Simulation summary

1. CaGeOTeS [P2₁2₁2₁, No. 19]: HSE06+D3 calculated smallest direct gap 2.92 eV, density 4.38 g/cm^3, ΔE vs. competing phases 110 meV/atom
2. NaNb₂H₇ [Cmcm, No. 63]: DFT (PBE) volume 8.2 A^3/atom
3. GdHg [Pm-3m]: DFT (r2SCAN) maximum magnetic moment on an individual atom 7.36 Bohr magnetons, magnetization 1.75 T, absolute spin polarisation at the Fermi level 18 %, FM stabilisation energy against the most favourable competing order 25 meV per magnetic atom
4. Sr₂FeTcO₆ [C2/m, No. 12]: DFT (r2SCAN) maximum magnetic moment on an individual atom 3.81 Bohr magnetons, magnetization 0.29 T, absolute spin polarisation at the Fermi level 100 %, FM stabilisation energy against the most favourable competing order -196 meV per magnetic atom
5. Be₃BN₃ [P6₃, No. 173]: DFT (r2SCAN) density 2.68 g/cm^3, ΔE vs. competing phases 210 meV/atom, crystal binding energy relative to isolated atoms 5.62 eV per atom
6. RbTiCl₃ [C2/m, No. 12]: r2SCAN+U+rVV10 maximum magnetic moment on an individual atom 1.48 Bohr magnetons, magnetization 0.00 T
7. GdIr₃ [Pm-3m, No. 221]: DFT (r2SCAN) heat of formation -0.35 eV per atom
8. NbIBr₃ [Cm, No. 8]: hybrid DFT (HSE06) calculated smallest direct gap 0.97 eV
9. ZrPtBe [Pnma]: DFT (r2SCAN) G 72 GPa, Young's modulus 189 GPa
10. Sr₂CoMnO₆ [I4/mmm, No. 139]: DFT (r2SCAN) volume 11.3 A^3/atom
11. Sr₂As₂Te [I4/mmm, No. 139]: DFT (PBE) heat of formation -1.04 eV per atom
12. CsPbBr₂Cl [P4/mmm, No. 123]: r2SCAN+rVV10 volume 39.0 A^3/atom